First-principles data

[r2SCAN meta-GGA] α-aluminum fluoride: effective mass of electrons in the (001) plane = 0.56 m₀, electron effective mass along the c axis = 0.55 m₀
[r2SCAN meta-GGA] Sc3CSbN (#164): total DOS at the Fermi energy calculated with SOC = 0.23 per eV per atom
[r2SCAN+rVV10] Rb4LuSbCl12 (#123): effective mass of electrons in the (001) plane = 1.5 m₀, electron effective mass along the c axis = 2.5 m₀
[HSE06 hybrid DFT] RbPdAsS4 (I4/mcm): computed energy gap = 2.62 eV
[r2SCAN+rVV10] Ba4SbSe2 (#141): average QTAIM charge of Ba = 1.27 e, average QTAIM charge of Sb = -2.07 e, average QTAIM charge of Se = -1.51 e
[r2SCAN meta-GGA] TaCuAl (#38): bulk modulus K = 184 GPa
[r2SCAN+U+rVV10] RbK2CrCl6 (#14): average QTAIM charge of Rb = 0.86 e, average QTAIM charge of K = 0.87 e, average QTAIM charge of Cr = 1.69 e, average QTAIM charge of Cl = -0.71 e
[r2SCAN+rVV10 shifted to the HSE06 gap] Ag3CuI4 (#121): refractive index n (λ → ∞) = 2.19, electronic dielectric constant = 4.78, refractive index at 589 nm = 2.32, optical anisotropy Δn in the long-wavelength limit = 0.004, birefringence value (Δn) at λ = 589 nm = 0.006, direct absorption edge (α = 1 μm⁻¹) = 2.45 eV
[r2SCAN meta-GGA] reedmergnerite (NaSi3BO8): effective mass of electrons at an angle of 10° to the crystallographic c axis = 0.50 m₀, effective mass of electrons (14° from the normal to the a–c plane) = 0.52 m₀, electron effective mass at 20° from [1−10] = 0.53 m₀
[r2SCAN+rVV10] La3ZnN (#127): atomic volume = 25.6 Å³ per atom
[r2SCAN meta-GGA] La5YAu6 (Immm): ε1 at 633 nm = -5.1, imaginary relative permittivity (2nk) at 633 nm = 17
[r2SCAN + SOC] LiSrAuS2 (#13): spin splitting ΔEVB = 0.00 meV, valence-band spin-splitting coefficient α = 0.00 eV Å, conduction-band spin splitting Δc = 0.00 meV, spin-splitting coefficient αCB = 0.00 eV Å
[r2SCAN+rVV10] C7H6N2S2 (#14): atomic volume = 10.8 Å³ per atom
[r2SCAN+rVV10] LaCeH2I4 (#187): depth of the other spin channel's band edge below the valence band maximum = 1.61 eV, width of the fully spin-polarized energy window above the CBM = 0.71 eV
[r2SCAN meta-GGA] Ta6NbMo5 (Cmmm): 400–700 nm absorption cross section per volume of a sphere in water in the small-particle limit = 13 μm²/μm³, 700–1350 nm absorption cross section per volume of a sphere in water in the small-particle limit = 4.2 μm²/μm³
[HSE06 hybrid DFT] Tl3CmS3 (#11): computed Eg (direct) = 1.88 eV, computed fundamental gap including spin–orbit effects = 1.42 eV
[r2SCAN meta-GGA] Y3RuB7 (#63): modulus of rigidity (G) = 151 GPa, Young's modulus E = 353 GPa, Poisson's ratio (μ) = 0.17, mass density = 5.70 g/cm3, K = 177 GPa, universal anisotropic index = 0.04
[r2SCAN+rVV10 shifted to the HSE06 gap] AgBiTeSe (P63mc): n(E ⊥ c) at 589 nm = 5.21, nc(589 nm) = 4.61
[r2SCAN meta-GGA] Co3Sn7 (#229): 3d-projected local density of states at the Fermi level per eV per cobalt atom = 0.45, 5s-projected local density of states at the Fermi level per eV per tin atom = 0.056, 5p-projected local density of states at the Fermi level per eV per tin atom = 0.18
[r2SCAN+U] Mn3O2F4 (#5): total magnetic moment per atom = 1.44 μB/atom
[r2SCAN meta-GGA] lead zirconate (PbZrO3) (#62): DOS effective mass md* of the conduction band = 0.42 m₀, conduction-band effective DOS at 300 K = 6.8e+18 per cm³, ΔE to next CB = 0.46 eV, effective mass (holes) = 0.97 m₀, hole density-of-states effective mass = 2.0 m₀, effective density of states at the valence band edge at 300 K = 7e+19 per cm³
[r2SCAN+rVV10] CaIn2Bi2 (#194): formation enthalpy = -0.42 eV per atom
[r2SCAN+rVV10] C12H10N10Zn (#2): effective electron mass along a direction 9° from [010] = 3.5 m₀, electron effective mass me* at 2° from the (001) normal = 8.0 m₀, conduction-band effective mass 16° off the bc-plane normal = 27 m₀
[r2SCAN+rVV10] Ba4SbP (#123), Sb-121 Mossbauer data: Sb isomer shift δ (vs. InSb) = 1.22 mm/s, Mössbauer quadrupole coupling of antimony = 0.30 mm/s, zz component of the Sb electric-field-gradient tensor in its principal axis system = -0.68 ×10²¹ V/m², EFG asymmetry parameter η at the Sb site = 0.00
[r2SCAN meta-GGA] W2P3 (#12): formation enthalpy = -0.40 eV per atom
[r2SCAN meta-GGA] Ni13Pt3 (Amm2): Fermi-level density of states = 1.24 per eV per atom
[r2SCAN meta-GGA] Zr8C2O (#12): mean Bader basin volume V_Bader of Zr = 19.8 Å3, mean Bader basin volume V_Bader of C = 15.2 Å3, mean Bader basin volume V_Bader of O = 10.5 Å3
[r2SCAN meta-GGA] V2MoB2 (#127): mean interband ε″ (800–2500 nm) = 44
[r2SCAN meta-GGA] La3YPt4 (P-1) (remark: metallic, and in good metals electrons carry most of the heat): Pugh ratio (K/G) = 3.63, longitudinal sound velocity = 3.43 km s⁻¹, sound velocity vT (shear mode) = 1.54 km s⁻¹, Debye sound velocity vD = 1.74 km s⁻¹, Debye temperature = 178 K, minimum lattice contribution to the thermal conductivity = 0.43 W/mK
[r2SCAN meta-GGA] Ba2RhPtGa (#129): atomic volume = 29.5 Å³ per atom
[r2SCAN+U] LaNiO3 (Pm-3m): lightness (L*) = 42, CIELAB a* (+ red, − green) = 5, colour coordinate b* = -9, CIE 1976 a,b chroma = 11
[r2SCAN meta-GGA] Hf2Fe3Sn (#194): normalized volume derivative of the magnetic moment, (V/M)(dM/dV) = 1.42, K = 132 GPa